Calculations on antiperovskite Ca3BiN (Pm-3m) (temperature: 600, bands: hse06, carriers: electrons, doping: 19) with perturbation theory (r2SCAN) yield an electronic relative permittivity ε$_{el}$ provided to AMSET of 9.7. With perturbation theory (r2SCAN), we obtain for sodium indate (R-3m, No. 166) an electronic relative permittivity ε$_{el}$ provided to AMSET of 3.6. Calculations on SnBaS$_{3}$ (Pnma, No. 62) with perturbation theory (r2SCAN) yield an electronic relative permittivity ε$_{el}$ provided to AMSET of 6.8. Calculations on orthorhombic bismuth niobate with perturbation theory (r2SCAN) yield an electronic relative permittivity ε$_{el}$ provided to AMSET of 5.6. Calculations on SnInAgSe$_{4}$ (I-4, No. 82) with perturbation theory (r2SCAN) yield an electronic relative permittivity ε$_{el}$ provided to AMSET of 7.9. Calculations on CuBe2GaTe4 (I-4) (temperature: 300, bands: hse06, carriers: holes, doping: 19) with perturbation theory (r2SCAN) yield an electronic relative permittivity ε$_{el}$ provided to AMSET of 8.6. Calculations on ordered In$_{0.25}$Ga$_{0.75}$Te (P6$_{3}$mc, No. 186) with perturbation theory (r2SCAN) yield an electronic relative permittivity ε$_{el}$ provided to AMSET of 8.6. Calculations on CuYTe$_{2}$ (P3m1, No. 156) (temperature: 600, bands: hse06, carriers: electrons, doping: 19) with perturbation theory (r2SCAN) yield an electronic relative permittivity ε$_{el}$ provided to AMSET of 10.8. Calculations on In$_{5}$TlS$_{7}$ (P2$_{1}$/m, No. 11) with perturbation theory (r2SCAN) yield an electronic relative permittivity ε$_{el}$ provided to AMSET of 8.0. Calculations on SnZrSe$_{4}$ (Imm2, No. 44) with perturbation theory (r2SCAN) yield an electronic relative permittivity ε$_{el}$ provided to AMSET of 9.7. With perturbation theory (r2SCAN), we obtain for IrLaO$_{3}$ (Pnma, No. 62) an electronic relative permittivity ε$_{el}$ provided to AMSET of 8.5. Calculations on GaSc$_{3}$S$_{6}$ (R3, No. 146) with perturbation theory (r2SCAN) yield an electronic relative permittivity ε$_{el}$ provided to AMSET of 7.9. With perturbation theory (r2SCAN), we obtain for Al$_{2}$TeS$_{2}$ (I4$_{1}$md, No. 109) an electronic relative permittivity ε$_{el}$ provided to AMSET of 5.2. Calculations on Ca4PdO6 (R-3c) with perturbation theory (r2SCAN) yield an electronic relative permittivity ε$_{el}$ provided to AMSET of 4.7. Calculations on Sn$_{2}$SiTe$_{6}$ (C2/c, No. 15) with perturbation theory (r2SCAN) yield an electronic relative permittivity ε$_{el}$ provided to AMSET of 11.0. With perturbation theory (r2SCAN), we obtain for Sb1 Si1 Te3 (R-3) an electronic relative permittivity ε$_{el}$ provided to AMSET of 15.6. Calculations on InBi$_{3}$S$_{6}$ (R3m, No. 160) with perturbation theory (r2SCAN) yield an electronic relative permittivity ε$_{el}$ provided to AMSET of 10.5. Calculations on ScBiS$_{3}$ (R3c, No. 161) with perturbation theory (r2SCAN) yield an electronic relative permittivity ε$_{el}$ provided to AMSET of 9.4. With perturbation theory (r2SCAN), we obtain for rock-salt cadmium sulfide (Fm-3m, No. 225) (temperature: 600, bands: hse06, carriers: holes, doping: 21) an electronic relative permittivity ε$_{el}$ provided to AMSET of 7.8. Calculations on TiGeO$_{3}$ (R-3, No. 148) with perturbation theory (r2SCAN+U) yield an electronic relative permittivity ε$_{el}$ provided to AMSET of 5.5. With perturbation theory (r2SCAN), we obtain for Mg2SeS (R-3m) (temperature: 900, bands: hse06, carriers: electrons, doping: 19) an electronic relative permittivity ε$_{el}$ provided to AMSET of 5.3. Calculations on SrGa2As2 (P2/m) with perturbation theory (r2SCAN) yield an electronic relative permittivity ε$_{el}$ provided to AMSET of 11.6. With perturbation theory (r2SCAN), we obtain for lead bromochloride (Pnma, No. 62) an electronic relative permittivity ε$_{el}$ provided to AMSET of 5.4. Calculations on SnCa$_{3}$F$_{2}$ (Cmcm, No. 63) with perturbation theory (r2SCAN) yield an electronic relative permittivity ε$_{el}$ provided to AMSET of 9.1.